| Compound | Case | Theory | Remark | Result |
|---|---|---|---|---|
| SiO<sub>2</sub> glass | one CO molecule, saddle-point configuration at one amorphous cell's Si9O9 ring bottleneck, nearest atom 2.25 Å from the center in the gas-free matrix, minimum penetrant–matrix distance C–O 2.56 Å | r2SCAN+rVV10 | a learned potential made the glass | QTAIM charge of the molecule -0.02 e; intramolecular bond distance 1.140 Å; displacement of the most displaced atom of the amorphous host 0.33 Å; glass deformation energy E<sub>def</sub> 0.34 eV |
| hydrogenated amorphous silicon nitride (SiN:H) with 20% H (modelled as Si44N62H26) | one H2 molecule, at one cell's lowest site, centred 2.26 Å from the nearest atom of the undisturbed glass, closest contact H to H 2.25 Å, at rest | r2SCAN+rVV10 | the glass is a bond-switching model | QTAIM charge of the molecule 0.00 e; intramolecular bond distance 0.749 Å; displacement of the most displaced atom of the amorphous host 0.03 Å; glass deformation energy E<sub>def</sub> 0.00 eV |
| Si<sub>4</sub>O<sub>5</sub>N<sub>2</sub> glass | one HCl molecule, transition state, bottleneck of one cell, ring atoms: 7 Si, 3 N and 4 O, center to nearest atom of unperturbed glass: 2.14 Å, shortest contact: 1.55 Å for H–O | r2SCAN+rVV10 | a learned potential made the glass; for the intact gas, which may also react with the glass; a lower path may be missing; the top is approximate, as no saddle converged | QTAIM charge of the molecule -0.05 e; intramolecular bond distance 1.313 Å; displacement of the most displaced atom of the amorphous host 0.46 Å; glass deformation energy E<sub>def</sub> 1.26 eV |
| Si<sub>27</sub>C<sub>18</sub>O<sub>45</sub>H<sub>54</sub> model of porous organosilicate glass (SiCOH) with two methyls for every three silicon atoms | one Cl2 molecule, at rest in the lowest-energy site of one cell, centered 2.94 Å from the nearest atom of the pristine glass, shortest contact Cl–O 2.80 Å | r2SCAN+rVV10 | the glass is a bond-switching model; for the intact gas, which may also react with the glass | QTAIM charge of the molecule -0.02 e; intramolecular bond distance 1.995 Å; displacement of the most displaced atom of the amorphous host 0.27 Å; glass deformation energy E<sub>def</sub> 0.02 eV |
| Si<sub>32</sub>P<sub>4</sub>O<sub>74</sub> model of phosphosilicate glass with one phosphorus atom per eight silicon atoms | one HF molecule, at rest in the lowest-energy site of one cell, centered 2.43 Å from the nearest atom of the pristine glass, shortest contact H–O 1.53 Å | r2SCAN+rVV10 | the glass is a bond-switching model | QTAIM charge of the molecule -0.04 e; intramolecular bond distance 0.968 Å; displacement of the most displaced atom of the amorphous host 0.10 Å; glass deformation energy E<sub>def</sub> 0.09 eV |
| organosilicate glass (SiCOH) with one methyl group to three Si (modelled as Si30C10O55H30) | one HF molecule, at one cell's lowest site, centred 2.27 Å from the nearest atom of the undisturbed glass, closest contact H to O 1.67 Å, at rest | r2SCAN+rVV10 | the glass is a bond-switching model | QTAIM charge of the molecule -0.04 e; intramolecular bond distance 0.956 Å; displacement of the most displaced atom of the amorphous host 0.23 Å; glass deformation energy E<sub>def</sub> 0.06 eV |
| organosilicate glass (SiCOH) with 25% of its bridges as Si-CH<sub>2</sub>-Si (Si<sub>32</sub>C<sub>16</sub>O<sub>48</sub>H<sub>32</sub> model) | one CO molecule, at one cell's bottleneck, in a ring of 8 Si, 2 C and 6 O atoms, centred 2.13 Å from the nearest atom of the undisturbed glass, closest contact O to H 2.21 Å, at the transition state | r2SCAN+rVV10 | the glass is a bond-switching model | QTAIM charge of the molecule -0.03 e; intramolecular bond distance 1.138 Å; displacement of the most displaced atom of the amorphous host 0.46 Å; glass deformation energy E<sub>def</sub> 0.30 eV |
| hydrogenated amorphous silicon carbon nitride (SiCN:H) with 21 at.% H (model composition Si<sub>46</sub>N<sub>32</sub>C<sub>26</sub>H<sub>28</sub>) | one H2 molecule, bottleneck in one amorphous cell, ringed by 9 Si, 4 C and 5 N atoms, centred 1.55 Å from the closest atom of the unperturbed matrix, shortest contact d(H–H) = 1.71 Å, at the TS | r2SCAN+rVV10 | the glass is a bond-switching model; for the intact gas, which may also react with the glass | QTAIM charge of the molecule -0.01 e; intramolecular bond distance 0.738 Å; displacement of the most displaced atom of the amorphous host 0.60 Å; glass deformation energy E<sub>def</sub> 0.21 eV |
| amorphous silicon oxycarbide with 9% C and no H (modelled as Si42C10O64) | one NO molecule, at one cell's bottleneck, in a ring of 10 Si, 1 C and 9 O atoms, centred 2.35 Å from the nearest atom of the undisturbed glass, closest contact N to O 2.46 Å, at the transition state | r2SCAN+rVV10 | the glass is a bond-switching model; the search can miss sites where the gas takes an electron or reacts | QTAIM charge of the molecule -0.01 e; ratio of the molecule's spin magnetic moment to its gas-phase value 0.97; intramolecular bond distance 1.169 Å; displacement of the most displaced atom of the amorphous host 0.14 Å; glass deformation energy E<sub>def</sub> 0.12 eV |
| low-k organosilicate glass (SiCOH) with a 1:1 CH3:Si ratio (Si<sub>22</sub>C<sub>22</sub>O<sub>33</sub>H<sub>66</sub> supercell) | one CO2 molecule, TS geometry at one supercell's bottleneck, centred 1.48 Å from the nearest atom of the empty host, with a closest O–H contact of 2.48 Å | r2SCAN+rVV10 | the glass is a bond-switching model | QTAIM charge of the molecule -0.04 e; largest bond distance within the molecule 1.170 Å; displacement of the most displaced atom of the amorphous host 1.39 Å; glass deformation energy E<sub>def</sub> 0.24 eV |
| hydrogenated a-C containing 36 atom % H (C<sub>96</sub>H<sub>54</sub> supercell) | one N2 molecule, at rest in the lowest-energy site of one cell, centered 2.15 Å from the nearest atom of the pristine glass, shortest contact N–H 2.16 Å | r2SCAN+rVV10 | the glass is a bond-switching model; for the intact gas, which may also react with the glass | QTAIM charge of the molecule -0.10 e; intramolecular bond distance 1.117 Å; displacement of the most displaced atom of the amorphous host 0.27 Å; glass deformation energy E<sub>def</sub> 0.10 eV |
| SiO<sub>2</sub> (amorphous, Si:OH = 6:1, model formula Si<sub>36</sub>O<sub>75</sub>H<sub>6</sub>) | one triplet O2 molecule, most stable site in a single supercell, center 3.2 Å from the nearest unperturbed host atom, shortest guest–host distance d(O–O) = 3.13 Å, static | r2SCAN+rVV10 | the glass is a bond-switching model; the search can miss sites where the gas takes an electron or reacts | QTAIM charge of the molecule -0.01 e; ratio of the molecule's spin magnetic moment to its gas-phase value 0.99; intramolecular bond distance 1.225 Å; displacement of the most displaced atom of the amorphous host 0.03 Å; glass deformation energy E<sub>def</sub> 0.00 eV |